r2SCAN meta-GGA gives a defect pair of substitutional Al on the Si site and the H interstitial in HfSiO₄ [I4₁/amd] (minimum-energy configuration at every charge state) (remark: the pair may not be bound; not checked against measurements) a lowest principal elastic dipole moment at charge -2 and E_F = E_v (positive sign: defect expands the lattice) of 6.8 eV, a middle eigenvalue of the elastic dipole tensor, charge state -2, E_F at the valence band maximum (positive for lattice expansion) of 10.7 eV and a highest principal component of the elastic dipole tensor, P_max (charge state -2, Fermi level at the valence band maximum, positive for expansion of the host) of 27.3 eV.

HSE06 hybrid DFT gives a defect pair of substitutional Mg on the Hf site and substitutional W on the Hf site in m-HfO₂ (minimum-energy configuration at every charge state) (remark: the supercell may bias an open shell's anisotropy; not checked against measurements) a lowest principal elastic dipole moment at charge -2 and E_F = E_v (positive sign: defect expands the lattice) of -7.2 eV, a middle eigenvalue of the elastic dipole tensor, charge state -2, E_F at the valence band maximum (positive for lattice expansion) of -4.8 eV and a highest principal component of the elastic dipole tensor, P_max (charge state -2, Fermi level at the valence band maximum, positive for expansion of the host) of 3.4 eV.

r2SCAN meta-GGA gives Cd on In's site next to P on In's site in zinc-blende InP [F-43m] (in its lowest form at each charge) a lowest principal value of the force dipole tensor at defect charge q = 0 (positive when it dilates the crystal) of -8.0 eV, an intermediate eigenvalue of the elastic dipole tensor in charge state 0 (positive for lattice expansion) of -7.2 eV and a largest eigenvalue of the defect force-dipole tensor at charge 0 (positive when the defect expands the lattice) of 0.1 eV.

HSE06 hybrid DFT gives Be on Ga's site next to Si on Ga's site in wurtzite GaN [P63mc] (in its lowest form at each charge) (remark: not checked against measurements) a lowest principal value of the force dipole tensor at defect charge q = 0 (positive when it dilates the crystal) of -16.4 eV, an intermediate eigenvalue of the elastic dipole tensor in charge state 0 (positive for lattice expansion) of -15.9 eV and a largest eigenvalue of the defect force-dipole tensor at charge 0 (positive when the defect expands the lattice) of -14.2 eV.

r2SCAN meta-GGA gives a defect pair of substitutional Fe on the Ga site and the Li interstitial in monoclinic Ga₂O₃ (minimum-energy configuration at every charge state) (remark: the supercell may bias an open shell's anisotropy; not checked against measurements) a lowest principal elastic dipole moment at charge +1 and E_F = E_v (positive sign: defect expands the lattice) of 3.2 eV, a middle eigenvalue of the elastic dipole tensor, charge state +1, E_F at the valence band maximum (positive for lattice expansion) of 7.3 eV and a highest principal component of the elastic dipole tensor, P_max (charge state +1, Fermi level at the valence band maximum, positive for expansion of the host) of 13.3 eV.

r2SCAN meta-GGA gives a defect pair of substitutional Cu on the Zn site and substitutional S on the O site in B4 ZnO (minimum-energy configuration at every charge state) (remark: not checked against measurements) a lowest principal value of the force dipole tensor at defect charge q = 0 (positive when it dilates the crystal) of 8.7 eV, an intermediate eigenvalue of the elastic dipole tensor in charge state 0 (positive for lattice expansion) of 9.6 eV and a largest eigenvalue of the defect force-dipole tensor at charge 0 (positive when the defect expands the lattice) of 12.2 eV.

r2SCAN meta-GGA predicts that a defect pair of substitutional Ga on the Al site and a N self-interstitial in 2H-AlN (minimum-energy configuration at every charge state) (remark: not checked against measurements) has a lowest principal elastic dipole moment at charge +3 and E_F = E_v (positive sign: defect expands the lattice) of 12.9 eV, a middle eigenvalue of the elastic dipole tensor, charge state +3, E_F at the valence band maximum (positive for lattice expansion) of 13.7 eV and a highest principal component of the elastic dipole tensor, P_max (charge state +3, Fermi level at the valence band maximum, positive for expansion of the host) of 35.8 eV.

DD-r2SCAN predicts that a defect pair of substitutional Al on the Ge site and substitutional P on the Ge site in quartz-type GeO₂ (minimum-energy configuration at every charge state) (remark: not checked against measurements) has a lowest principal value of the force dipole tensor at defect charge q = 0 (positive when it dilates the crystal) of -3.2 eV, an intermediate eigenvalue of the elastic dipole tensor in charge state 0 (positive for lattice expansion) of -1.7 eV and a largest eigenvalue of the defect force-dipole tensor at charge 0 (positive when the defect expands the lattice) of 0.6 eV.